DFT results

rhombohedral B1 H4 Na1 (space group R3, no. 146)
functional: HSE06 hybrid DFT
calculated min. direct gap: 7.87 eV